First-principles data

- single Sn adatom at a close-packed step of fcc Co(100): transition-state theory on r2SCAN+rVV10 with RPBE's prefactor (remark: this method missed its lab check on barriers) single-path rate of adatom descent at the step via the hopping mechanism at 25 °C 58 s⁻¹, single-path rate of adatom descent at the step via the hopping mechanism at 100 °C 7600 s⁻¹, single-path rate of adatom descent at the step via the hopping mechanism at 250 °C 2e+06 s⁻¹, single-path rate of adatom descent at the step via the hopping mechanism at 400 °C 4.3e+07 s⁻¹
- a single In adatom at a close-packed step of Ir(100): transition-state theory on r2SCAN+rVV10 (remark: this method missed its lab check on barriers) single-path rate of adatom descent at the step via the hopping mechanism at 25 °C 0.014 s⁻¹, single-path rate of adatom descent at the step via the hopping mechanism at 100 °C 11 s⁻¹, single-path rate of adatom descent at the step via the hopping mechanism at 250 °C 23000 s⁻¹, single-path rate of adatom descent at the step via the hopping mechanism at 400 °C 1.6e+06 s⁻¹
- single Au atom adsorbed at the B step edge (triangular microfacet) of Re(0001): transition-state theory on PBEsol with r2SCAN+rVV10's prefactor (remark: the same calculation in r2SCAN+rVV10 missed its lab check on barriers) single-path rate of adatom descent at the step via the hopping mechanism at 25 °C 2.7e+09 s⁻¹, single-path rate of adatom descent at the step via the hopping mechanism at 100 °C 8.3e+09 s⁻¹, single-path rate of adatom descent at the step via the hopping mechanism at 250 °C 2.9e+10 s⁻¹
- single Ag atom adsorbed at the B step edge (triangular microfacet) of Pt(111): transition-state theory on PBEsol (remark: the same calculation in r2SCAN+rVV10 missed its lab check on barriers) single-path rate of adatom descent at the step via the hopping mechanism at 25 °C 1.1e+06 s⁻¹, single-path rate of adatom descent at the step via the hopping mechanism at 100 °C 1.9e+07 s⁻¹, single-path rate of adatom descent at the step via the hopping mechanism at 250 °C 5e+08 s⁻¹, single-path rate of adatom descent at the step via the hopping mechanism at 400 °C 3.1e+09 s⁻¹
- a single Zn adatom at a B step (with a triangular microfacet) of Pd(111): transition-state theory on PBEsol (remark: the same calculation in r2SCAN+rVV10 missed its lab check on barriers; the program warned about an electronic state) single-path rate of adatom descent at the step via the hopping mechanism at 25 °C 31000 s⁻¹, single-path rate of adatom descent at the step via the hopping mechanism at 100 °C 1.2e+06 s⁻¹, single-path rate of adatom descent at the step via the hopping mechanism at 250 °C 8.1e+07 s⁻¹, single-path rate of adatom descent at the step via the hopping mechanism at 400 °C 8.3e+08 s⁻¹
- a single Ti adatom at a B step (with a triangular microfacet) of Al(111): transition-state theory on RPBE with r2SCAN+rVV10's prefactor (remark: the same calculation in r2SCAN+rVV10 missed its lab check on barriers; the adatom is metastable, as it's lower once it enters or rearranges the surface; functionals disagree on its spin) single-path rate of adatom descent at the step via the hopping mechanism at 25 °C 270 s⁻¹, single-path rate of adatom descent at the step via the hopping mechanism at 100 °C 28000 s⁻¹, single-path rate of adatom descent at the step via the hopping mechanism at 250 °C 5.5e+06 s⁻¹, single-path rate of adatom descent at the step via the hopping mechanism at 400 °C 1e+08 s⁻¹
- single Zn atom adsorbed at the B step edge (triangular microfacet) of Cu(111): transition-state theory on RPBE with r2SCAN+rVV10's prefactor (remark: the same calculation in r2SCAN+rVV10 missed its lab check on barriers; only a scale, as the barrier is under 3 kT) single-path rate of adatom descent at the step via the hopping mechanism at 400 °C 1.7e+11 s⁻¹